First-principles data

crystal & symmetry & system & method & remark & total magnetic moment per atom [Bohr magnetons per atom] \\
\hline
(110)-oriented NiCoFe2B2 surface & Fmm2, no. 42 & 7.1-Å-thick slab & r²SCAN & - & 1.08 \\
VHfS4 & P2/m, no. 10 & 2D sheet, N = 4 layers & LDA & - & 0.12 \\
(001)-oriented layered perovskite VSr2O4 surface & - & 18.9-Å-thick slab & r²SCAN & - & 0.14 \\
(001)-oriented Ni2Fe3 surface & Immm, no. 71 & 13.3-Å-thick slab & vdW-DF-cx & - & 1.85 \\
Na2CuF4 & P21/c & (010) surface, 13.8 Å film & GGA-PBEsol & - & 0.14 \\
FeGeNi4O8 & F-43m, no. 216 & - & GGA-PBE & not the ground state; doubtful & 0.86 \\
(10-10)-oriented PdMnGe surface & P-62m, no. 189 & 16.3-Å-thick slab & GGA-PBEsol & - & 1.15 \\
(001)-oriented CrLi2O3 surface & C2/c, no. 15 & 4.7-Å-thick slab & GGA-PBE & - & 0.33 \\
Cr2SbTe & P-6m2 & (11-20) surface, 8.0 Å film & GGA-PBEsol & - & 1.62 \\
chromium(III) tantalate (CrTaO4) & Pmn21, no. 31 & - & HSE & - & 0.50 \\
FePt2Ni4 & R-3m & (11-20) surface, 4.0 Å film & GGA-PBE & - & 1.00 \\
copper monoxide (CuO) & - & (101) slab, approximately 8 Å thick, with Se on the outermost O sites & r²SCAN & - & 0.11 \\
(100)-oriented MnCuKS2 surface & I-4m2, no. 119 & 7.8-Å-thick slab & GGA-PBEsol & - & 1.00 \\
(110)-oriented CsCl-type iron rhodium surface & - & 8.5-Å-thick slab & GGA-PBE & - & 2.13 \\
(11-20)-oriented Al2Co surface & P-3m1, no. 164 & 6.9-Å-thick slab & GGA-PBEsol & - & 0.27 \\
VBiP2Br2 & Pm, no. 6 & 2D sheet, N = 2 layers & r²SCAN & - & 0.05 \\
YCrO3 & Pnma & - & r²SCAN & not the ground state & 0.60 \\
Ni3Co2Gd & Cmmm, no. 65 & - & GGA-PBEsol & not the ground state & 1.78 \\
CoFe3 & - & (010) slab, around 8 Å thick, {110} surface in the parent cubic setting & rVV10 & - & 2.37 \\
elemental chromium (Cr) & - & (001) slab, approximately 10 Å thick, with Ni on the outermost Cr sites & GGA-PBE & doubtful & 0.39 \\
NiTiCl6 & R3 & - & PBE+D3(BJ) & - & 0.25 \\
NiCoFe2 & P4/mmm, no. 123 & - & GGA-PBEsol & - & 1.34 \\
rutile VO2 & P42/mnm & - & r²SCAN & - & 0.33 \\
(11-20)-oriented CoRh surface & P-6m2, no. 187 & 8.0-Å-thick slab & GGA-PBEsol & - & 1.34 \\
C40 VSi2 & P6422 & (0001) surface, 6.4 Å film & GGA-PBEsol & - & 0.32 \\
MgMn6Sn6 & P6/mmm & - & r2SCAN+rVV10 & - & 1.57 \\
InGdN2 & R-3m, no. 166 & - & HSE06+D3(BJ) & - & 1.75 \\
cadmium monoxide (CdO) & - & (10-10) slab, approximately 12 Å thick, with Cu on the outermost Cd sites & LDA & - & 0.06 \\
MnCdS2 & Pmn21, no. 31 & - & GGA-PBEsol & - & 1.25 \\
(10-10)-oriented FeNi surface & R-3m, no. 166 & 5.0-Å-thick slab & GGA-PBEsol & - & 1.80 \\
Pt2Ni & P-3m1 & (0001) surface, 12.9 Å film & LDA & - & 0.46 \\
NiMnTe2 & R3m, no. 160 & 2D sheet, layer number N = 1 & rev-vdW-DF2 & - & 0.85 \\